PET-OMat-S (machine-learned potential) predicts that yttrium titanium aluminum carbide (Y<sub>3</sub>Ti<sub>3</sub>Al<sub>2</sub>C<sub>2</sub>) (No. 99) has a Voigt–Reuss–Hill shear modulus of 61.07 GPa, a Young's modulus E in the Hill approximation of 150.9 GPa, an elastic stiffness constant C<sub>11</sub> of 182.8 GPa, an elastic stiffness constant C<sub>12</sub> of 42.41 GPa, an elastic stiffness constant C<sub>13</sub> of 57.92 GPa and an elastic stiffness constant C<sub>33</sub> of 172.5 GPa.

HSE06@PBE predicts that a sheet of Si4Ge2As3P3 (remark: doubtful) has an IP of 5.86 eV.

PBE gives the Ni-Mo compound NiMo<sub>2</sub> (No. 225) a DOS within ~0.2 eV of E<sub>F</sub> of 1.328 states/eV per atom and an average electron speed at the Fermi level of 3.486 10⁵ m/s.

PET-MAD-S 1.6 (machine-learned potential) gives PbSeTeZn (No. 156) an enthalpy of formation of -0.50 eV per atom.

Measurements on Sr2MgWO6 (I4/m) find a = 5.588 Å (tetragonal perovskite, 298 K). PBEsol gives Sr2MgWO6 (I4/m) a cell parameter a of 5.556 Å, a unit cell dimension c of 7.970 Å, a crystal density of 6.472 g cm⁻³, a mean nearest-neighbour distance of 2.070 Å, a shortest bond length from O to its first coordination sphere of 1.923 Å and a longest O–X distance (X = first-shell neighbor) of 2.058 Å.

LDA gives TaNbGe4 (F222) (remark: doubtful: it includes the strain energy of another functional's geometry) an enthalpy of formation of -0.32 eV per atom.

SevenNet-0 (machine-learned potential) gives CP<sub>4</sub>Zr<sub>4</sub> (No. 139) (ε<sub>biax</sub> = +1.5% in the (001) plane, all other strains zero) (remark: without LO-TO splitting) a highest phonon wavenumber at q = 0 (without LO–TO splitting) of 345 cm⁻¹.

EAM (force field) gives the Fe-Ni compound FeNi (No. 123) (with the lattice vectors of FePt) (remark: without LO-TO splitting) a highest phonon wavenumber at q = 0 (without LO–TO splitting) of 215 cm⁻¹.

LDA predicts that dhcp Al (No. 194) has a DOS within ~0.2 eV of E<sub>F</sub> of 0.398 states/eV per atom and an average electron speed at the Fermi level of 13.04 10⁵ m/s.

MACE-MPA-0 (machine-learned potential) gives chromium nitride (CrN) (No. 139) (-1.2% equibiaxial strain in (001)) an energy difference ΔE with respect to the unstrained lattice of 2.997 meV atom⁻¹ and an average in-plane stress (σ<sub>xx</sub> + σ<sub>yy</sub>)/2 (tensile > 0) of -4.972 GPa.

Measurements on unstrained CSi (3C, F-43m) find a smallest direct gap of 6.0 eV (298 K). GW (G0W0@PBE) gives CSi (No. 156) (+3% equibiaxial strain in (10-10)) a calculated minimum direct band gap of 3.675 eV.

rev-vdW-DF2 gives ordered WSSe<sub>0.75</sub>Te<sub>0.25</sub> (No. 6) an atomic volume of 20.0 A^3/atom.

PET-OMat-S (machine-learned potential) predicts that gallium niobium carbide (GaNbC<sub>2</sub>) (No. 186) has an atomic volume of 13.7 A^3/atom.

SevenNet-l3i5 (machine-learned potential) predicts that strontium niobium zirconium oxide (Sr<sub>2</sub>NbZrO<sub>6</sub>) (No. 123) has an elastic stiffness constant C<sub>44</sub> of 48.09 GPa.

PBEsol gives LuWAs3 (R-3c) an atomic volume of 20.7 A^3/atom.

PBE predicts that ordered Na<sub>0.5</sub>Li<sub>0.5</sub>BBr<sub>4</sub> (No. 38) has an average electron effective mass of 1.41 m_0.

As measured, GaN (P63mc) has a formation enthalpy of -37.7 kcal/mol (standard heat of formation extracted from N2 equilibrium pressure curve, equilibrium N2 pressure). r2SCAN predicts that wurtzite GaN (remark: doubtful: it includes the strain energy of another functional's geometry) has an enthalpy of formation of -0.61 eV per atom.

WC predicts that RuSi2 (Fm-3m) (on the lattice of CoSi2) has a DOS within ~0.2 eV of E<sub>F</sub> of 0.586 states/eV per atom and an average electron speed at the Fermi level of 6.619 10⁵ m/s.

HSEsol gives HfTiO4 (P-4m2) a calculated minimum direct band gap of 3.817 eV.

LAK gives CMoN2Ta2 (Amm2) a DOS within ~0.2 eV of E<sub>F</sub> of 0.156 states/eV per atom.

PBEsol gives Ta3Nb2Ru5 (P4/mmm) (-2% biaxial strain in the (110) plane) (remark: doubtful) an energy difference ΔE with respect to the unstrained lattice of 12.07 meV atom⁻¹.

Experimentally, O2Zr (P42/nmc) has a band gap of 5.8 eV (tetragonal). B3LYP predicts that t-O<sub>2</sub>Zr has a calculated band-gap energy of 5.99 eV.

r2SCAN predicts that the Ta-Co-Cu compound Ta<sub>4</sub>Co<sub>7</sub>Cu (No. 12) has a DOS within ~0.4 eV of E<sub>F</sub> of 1.223 states/eV per atom.

PBE gives ordered Sn<sub>1.5</sub>Ge<sub>0.5</sub>SiN<sub>4</sub> (No. 6) (+1.5% [010] uniaxial strain, lateral dimensions fixed) an energy difference ΔE with respect to the unstrained lattice of 2.776 meV atom⁻¹ and a uniaxial stress (tension positive) of 4.443 GPa.